DFT results

At the r2SCAN level, Ga6Al2PAs7 [No. 8] shows an E_mix (ref. Ga8PAs7 and Al8PAs7, both Cm) of 4.634 meV/atom.